Simulation summary

At the WC level, AuLa₂Ba (space group P4mm, no. 99) shows a N(E) within ~0.2 eV of EF of 1.178 states/eV per atom and a ⟨vF⟩ of 3.033 10⁵ m/s. According to PET-OMat-S (machine-learned potential), ZnScAl₂ (space group F4̄3m, no. 216) (remark: without LO-TO splitting) has a highest Γ-point phonon frequency of 266 cm⁻¹. At the MACE-MPA-0 (machine-learned potential) level, CsNaH2 (space group R3m) (remark: without LO-TO splitting) shows a highest Γ-point phonon frequency of 820 cm⁻¹. At the DFT (PBEsol) level, Ti₂NbZrN₄ (space group Pmm2, no. 25) shows a N(E) within ~0.2 eV of EF of 0.437 states/eV per atom, a VRH shear modulus G of 152.7 GPa, an isotropic Young's modulus in the Voigt–Reuss–Hill (VRH) scheme of 390.2 GPa, a VRH Poisson's ratio of 0.278, an aggregate compressional wave velocity VP of 8.524 km s⁻¹ and a transverse acoustic velocity vT in polycrystalline form of 4.728 km s⁻¹.